Y at the Σ9 (221)[1-10] symmetric tilt grain boundary in bcc Mo, one solute atom per 0.89 nm² by r2SCAN meta-GGA (remark: only its sign was checked against measurements) -> Rice-Wang change in the work of separation per solute atom (negative if embrittling) (solute at its most stable site on either fracture surface) -1.02 eV, change in the work of separation per area (solute at its most stable site on either fracture surface) -0.18 J/m²
α-cristobalite SiO2(101) with 4.9 Q3 silanols (single Si-OH) per nm², reaction O-Zr(NEtMe)3* + O3 → O-Zr(NEtMe)2(NMeCHMe-OOOH)* (oxidant's insertion; following O-H* + Zr(NEtMe)4 → O-Zr(NEtMe)3* + HNEtMe; the grafted Zr is bonded to one O and one OH of the surface), 1.63 nm² surface cell by HSE06-D3(BJ)//r2SCAN+rVV10 (remark: not checked against measurements; a higher saddle may lie on the way; a spin crossing wasn't calculated; one determinant describes ozone poorly) -> transition-state energy (relative to the separated reactants) -0.89 eV, reverse barrier (from an intermediate) 1.65 eV
gaseous SnH2Me, name: dihydrido(methyl)tin by binary-encounter-Bethe (BEB) theory on G0W0 levels//ωB97X-D3(BJ) (remark: not checked against measurements) -> total electron-impact ionization cross section at 70 eV 8.62 Å², total electron-impact ionization cross section at 100 eV 7.95 Å², total electron-impact ionization cross section at 200 eV 5.84 Å², total electron-impact ionization cross section at 500 eV 3.24 Å², total electron-impact ionization cross section at 1000 eV 1.91 Å²
aqueous conversion of [Ta(C5H8NO4)(OH)4(H2O)] (octahedral, singlet, ligand bound by 1 carboxyl O, protonated at amine N) to [Ta(C5H8NO4)(OH)4] (octahedral, singlet, ligand bound by 2 carboxyl O, protonated at amine N), balanced by liquid water; ligand, in any protonation state: L-glutamate by r2SCAN-D4/SMD//B3LYP-D4 with no outer waters (remark: not checked against measurements) -> standard Gibbs energy change at 25 °C -14.8 kJ/mol
HfO2(001) (monoclinic, hydroxylated, bridging OH at 7.6 nm⁻²), surface Hf atom (bonded to 6 O, and to O of the adsorbate; 1.0 Å below the adsorbate-free surface's top heavy atom) beside the adsorbed product of the step O-Hf(NMe2)3* + H2O → O-Hf(NMe2)2(OH)* + HNMe2 (earlier: Hf(NMe2)4 binds at O-H and loses NMe2 as HNMe2), surface concentration Γ = 0.95 nm⁻² by r2SCAN+rVV10 (remark: the product may have lower forms) -> shortest bond length Hf-O 2.02 Å, longest bond length Hf-O 2.32 Å, bond length Hf-O (to the adsorbate) 2.21 Å
C-site O complexed with H in the vicinity of the interface between SiO2 and basal-plane 4H-SiC, 4.2 Å from the SiO2/4H-SiC(0001) Si-face interface (interface 1), on the 4H-SiC side by r2SCAN meta-GGA (remark: one site in one model; not checked against measurements) -> passivation reaction energy (negative if exothermic) exchanging atoms with H2 molecules (Fermi level at mid-gap of 4H-SiC) 0.03 eV
the aqueous cleavage of the Si-Si bond of SiH2(NH2)-SiH3 (a cluster model of silicon-rich nitride) by F⁻, 3 further explicit waters, etchant at 1 mol/L, associative path by B3LYP-D4/C-PCM (remark: this method missed its lab check) -> Gibbs energy rise at 25 °C (between the two points that set ωB97M-V's barrier) 85.9 kJ/mol
one O2 molecule on free-standing monolayer 1H-MoS2 with two S vacancies, one in each face at the closest possible separation by rev-vdW-DF2 on r2SCAN+rVV10 geometries (remark: r2SCAN+rVV10 missed its lab check on the few such cases measured; one such state, which may not be the lowest) -> energy relative to the free gas (dissociated and chemisorbed) -8.51 eV
NiAl (space group No. 221), vacancy-mediated migration of Be, substituting for Al, as a complex with a vacant Al site by r2SCAN meta-GGA (remark: not checked against measurements; an upper bound; activation energies built on it missed their lab check) -> migration barrier (in all three dimensions) 2.12 eV, top of the highest hop in which the guest moves (above the lowest guest-vacancy pair) 1.84 eV
bare (110) facet of InP, band of the umbrella of CH3 bonded to N (mixed with the antisymmetric deformation of CH3 bonded to Si; 2 modes per cell) at the reacting site after the step SiMe3(NMe2) → SiMe3* + NMe2*, cell area 1.5 nm² by DFT (PBEsol) (remark: the product may have lower forms) -> harmonic wavenumber (intensity-weighted mean) 1367 cm-1
reaction Ru(Me-amd)2(CO)2* → Ru(CH3NC(CH3)NCH2)(Me-amd)(CO)2* + H* on Ru(10-15) precovered with 11.8 H per nm², 1.69 nm² cell, Me-amd: N,N'-dimethylacetamidinate by r2SCAN+rVV10//rev-vdW-DF2 (remark: the same calculation in rev-vdW-DF2 missed its lab check on clean surfaces' barriers; it binds differently on the clean surface) -> energy of the transition state less that on the clean surface, both relative to the gas 1.58 eV
amorphous InZnO_x (In/Zn = 5/1), Zn atom (bonded to 4 O; 3.17 Å from the defect) at interstitial H (charge +1; as a hydroxyl; nearest metals Zn at 2.5 Å, In at 2.6 Å, In at 2.6 Å, In at 3.0 Å and Zn at 3.2 Å) by HSE06 on r2SCAN geometries (remark: such values missed their lab check; a learned potential made the glass) -> quadrupole coupling C_Q of ⁶⁷Zn -22.6 MHz
formation of SiH2Cl* and H* from SiH3Cl* on the Co/Si-terminated CoSi(100) slab with PF3 preadsorbed at a surface density of 4.3 nm⁻², surface cell area 1.17 nm² by r2SCAN+rVV10//rev-vdW-DF2 (remark: the same calculation in rev-vdW-DF2 missed its lab check on clean surfaces' barriers; it may split as it lands; the slab's lower magnetic state isn't used) -> activation barrier from the adsorbed reactant 0.09 eV
am-In2O3, O atom (bonded to 4 In; 3.11 Å from the defect) at two interstitial H from a split H2 (charge 0; as one H on metal and a hydroxyl; the metals nearest to either H are In at 1.7 Å, In at 2.7 Å, In at 2.8 Å, In at 2.9 Å and In at 3.2 Å) by LAK on r2SCAN geometries (remark: such values missed their lab check; a learned potential made the glass; includes a lasting rearrangement of the glass) -> quadrupole coupling C_Q of ¹⁷O 2.55 MHz
monoclinic (P21/c) HfO2 with Ga on 9.38% of the cation sites and V on 9.38% of the cation sites, stress-free, one quasi-random Hf26Ga3V3O64 cell by r2SCAN+rVV10 -> mean Born effective charge of Ga 3.44 e, mean Born effective charge of Hf 5.23 e, mean Born effective charge of V 5.42 e, mean Born effective charge of O -2.54 e
PtCl2(CO)2* → PtCl(CO)2* + Cl* step on PtSi(011) with Si termination, axes b < a < c, and 5.7 I per nm² preadsorbed, surface cell area 1.58 nm² by harmonic transition-state theory on optB88-vdW//rev-vdW-DF2 (remark: the same calculation in rev-vdW-DF2 missed its lab check on clean surfaces' barriers; the surface itself rearranges; it may split as it lands; the barrier may be far too high, as the top wasn't joined to the reactant; no saddle, as the path falls straight to the products; may be too fast, as any rise to the separated fragments isn't counted) -> log10 of the forward rate constant in s⁻¹ (200 °C) 3.8, log10 of the forward rate constant in s⁻¹ (300 °C) 5.3, log10 of the forward rate constant in s⁻¹ (400 °C) 6.3
alpha-Al2O3 (space group No. 167), Co interstitial defect (Co_i), charge +1, spin 1, about S6 symmetry, nucleus: Al with 6 O at 1.84 to 2.01 Å and 1 Co at 2.18 Å, 2.18 Å from the atom with the most spin, mean of 2 alike by PBEsol on HSE06 geometries (remark: the isotropic part lacks core polarization) -> isotropic ²⁷Al hyperfine coupling a -17.9 MHz, axial ²⁷Al hyperfine coupling b (A∥ = a + 2b) 0.95 MHz
sodium-doped tetragonal ZrO2 (space group P42/nmc) with Na on 6.25% of its cation sites and compensating vacancies on 4.69% of its O sites, 0 GPa, Zr30Na2O61 quasirandom supercell, single configuration by r2SCAN+rVV10 (remark: not checked against measurements) -> mean optical permittivity 4.91
ZrO2(-111) (monoclinic, hydroxylated, bridging OH at 4.5 nm⁻²), surface Zr atom (bonded to 6 O, and to O of the adsorbate; 1.3 Å below the adsorbate-free surface's top heavy atom) beside reacted dicobalt hexacarbonyl tert-butylacetylene (rearranged), surface concentration Γ = 0.75 nm⁻² by PBEsol ΔSCF on r2SCAN+rVV10 geometries (remark: its lab check passed, but had no case like this; other products may be lower; less sure for a transition metal in a compound) -> core-level Zr 3d5/2 binding-energy shift (relative to the substrate's own line) 0.09 eV
diamond-cubic Ge, C–vacancy pair (C_Ge–V_Ge), at the measured lattice, charge -1, spin 1/2, about Cs symmetry, nucleus: Ge with 4 Ge at 2.44 to 2.48 Å, 3.55 Å from the atom with the most spin by DD-PBE0 on HSE06 geometries (remark: sensitive to the k-mesh; the isotropic part lacks core polarization) -> isotropic ⁷³Ge hyperfine coupling a -10.3 MHz, axial ⁷³Ge hyperfine coupling b (A∥ = a + 2b) -2.41 MHz
Ag (space group Fm-3m), Nb on Ag's site next to a vacancy of Ag, in the lowest form on its migration path by r2SCAN meta-GGA (remark: a rival form or path lies close; the same calculation in PBEsol missed its lab check) -> relaxation volume -2.9 Å³
MoF6 on Si0.5Ge0.5(100) with Si–OH and Ge–H on every dimer, arranged on alternate sides of the row, non-dissociative adsorption, θ = 0.82 nm⁻² by rev-vdW-DF2//r2SCAN+rVV10 (remark: not checked against measurements; the gap nearly closes, so it's sensitive to the cell and method; one random arrangement of the alloy; at best metastable, as a reacted form is lower in r2SCAN+rVV10) -> adsorption energy (negative if bound) -0.88 eV
ZnTe (F-43m) with 6.25% of the Te atoms replaced by Br (1.1×10²¹ cm⁻³), ordered neutral dopants, r2SCAN+rVV10 lattice parameters of the pristine host, spin-orbit coupling neglected by HSE06 on r2SCAN geometries (remark: this method missed its lab check; the sampled k-points may miss some valleys) -> rise of the absorption edge (undoped host with as many electrons in jellium) 0.785 eV, optical effective mass (undoped host with as many electrons in jellium) 0.275 m_e, unscreened plasma energy (undoped host with as many electrons in jellium) 2.36 eV
ZrSiO4 (space group I41/amd), P on Si's site next to a vacancy of Zr, charge 0, spin 1/2, about C1 symmetry, nucleus: O with 1 Si at 1.63 Å and 2 Zr at 2.13 to 2.33 Å, 2.76 Å from the atom with the most spin by DD-PBE0 on HSE06 geometries (remark: this charge is never the stable one; the sign means little, as η is near 1) -> quadrupole coupling eQVzz/h of ¹⁷O 2.79 MHz
amorphous GaZnO_x (Ga/Zn = 2/1), O atom (bonded to 2 Ga and 1 Zn; 3.19 Å from the defect) at interstitial H (charge -1; as H on metal; nearest metals Zn at 1.7 Å, Ga at 1.7 Å, Ga at 3.2 Å, Ga at 3.3 Å and Ga at 3.4 Å) by HSE06 on r2SCAN geometries (remark: such values missed their lab check; a learned potential made the glass; usually not the lowest form at this charge; includes a lasting rearrangement of the glass) -> quadrupole coupling C_Q of ¹⁷O -4.39 MHz
amorphous InGaO_x (In/Ga = 1/2), O atom (neighbours Ga at 1.85 Å (which has 4 O), Ga at 1.90 Å (3 O), Ga at 1.93 Å (4 O); 2.2 Å from the defect) at an O vacancy (charge 0; the missing O was bonded to 4 Ga; nearest metals Ga at 1.8 Å, Ga at 2.1 Å, Ga at 2.3 Å, Ga at 2.3 Å and Ga at 3.2 Å), broadening width 1 eV, energies corrected to reproduce the experimental peak in ZnO by r2SCAN with half a core hole (remark: such values missed their lab check; a learned potential made the glass) -> onset of the O K-edge absorption (where the cross-section reaches 0.25 Mb) 532.80 eV, centroid of the O K-edge absorption (over 528 to 548 eV) 539.11 eV, peak energy of the O K-edge absorption (1st of 2 peaks) 535.4 eV, peak energy of the O K-edge absorption (2nd of 2 peaks) 541.5 eV
HfZrO4 (space group No. 7), C incorporated on the O sublattice (C_O), Hf2Zr2-coordinated O site (⟨d⟩ 2.19 Å), then after e⁻ capture a Hf2Zr2-coordinated O site (⟨d⟩ 2.19 Å), net magnetization 0 μB at charge +4, 1 μB at charge +3, charge +3 in a metastable form by HSE06 hybrid DFT (remark: it has rearranged away from the named sites; the host also self-traps holes; such values missed their lab check) -> emission width at 0 K (hole capture at charge +3) 0.48 eV
amorphous InZnO_x (In/Zn = 1/2), Zn atom (bonded to 4 O; 3.99 Å from the defect) at an O vacancy holding one H (charge +1; as H on metal; the missing O was bonded to 2 In and 1 Zn; nearest metals Zn at 1.8 Å, In at 2.0 Å, In at 2.3 Å, In at 3.2 Å and Zn at 3.5 Å) by HSE06 on r2SCAN geometries (remark: such values missed their lab check; a learned potential made the glass) -> quadrupole coupling C_Q of ⁶⁷Zn -23.9 MHz
amorphous Si4O5N2, reaction Si-O + H2 → Si-H + H-O of one molecule with one Si-O bond, at one 1.62 Å bond picked as typical, with the attacked Si bonded to 3 O and 1 N, and the leaving O to 2 Si at an angle of 124° to the bond by r2SCAN+rVV10 (remark: a learned potential made the glass) -> zero-point correction to the energy of the molecule beside the bond before it reacts (relative to the free gas and the empty glass) 0.06 eV
GeO2/Ge(001) interface with a nearby oxygen vacancy, 2.1 Å into the amorphous GeO2 from interface 1, total charge 0, reaction: Ge-Ge + HF → Ge-F + H-Ge by r2SCAN+rVV10 + transition-state theory with a kT/h prefactor (remark: one path at one site in one model; not checked against measurements) -> log10 of the zero-point-corrected reverse rate per second (at 125 °C) -5.9, log10 of the zero-point-corrected reverse rate per second (at 400 °C) 2.0
zinc-blende GaAs (space group F-43m), C on As's site next to a vacancy of As, net spin 0 μB at charge +2 and 1 μB at charge +1 by DD-r2SCAN + one-dimensional multiphonon theory with HSE06 coupling (remark: one charge is never the lowest (negative U); such values missed their lab check badly, and real capture can be far faster) -> direct multiphonon capture cross-section at 300 K (hole capture at charge +1) 2e-16 cm²
4H-SiC, complex formed by Ga incorporated on the Si sublattice and vanadium incorporated on the Si sublattice, Si_h–Si_k site pair, M(q = 0) = 0 μ_B, M(q = -1) = 1 μ_B by DD-r2SCAN (remark: such values missed their lab check) -> emission width at 0 K (electron capture at charge 0) 0.42 eV, emission width at 0 K (hole capture at charge -1) 0.41 eV